First-principles data

PBEsol predicts that TaAl in I41/amd has a near-Fermi-level density of states (DOS, window half-width ≈ 0.2 eV) of 0.580 states/eV per atom and a Fermi velocity averaged over the Fermi surface of 4.870 10⁵ m/s. HSEsol gives a (100)-oriented surface of LaTaGe in P4/nmm (8.1 Å thick film) a near-Fermi-level density of states (DOS, window half-width ≈ 0.2 eV) of 0.529 states/eV per atom. r2SCAN+D3(BJ)-ATM predicts that a (111)-oriented surface of Sc6Sn2N in Fm-3m (20.5 Å thick film) has a near-Fermi-level density of states (DOS, window half-width ≈ 0.2 eV) of 1.120 states/eV per atom. BEEF-vdW gives a (101)-oriented surface of Co2TlSe2 in I4/mmm (3.6 Å thick film) a near-Fermi-level density of states (DOS, window half-width ≈ 0.2 eV) of 0.901 states/eV per atom.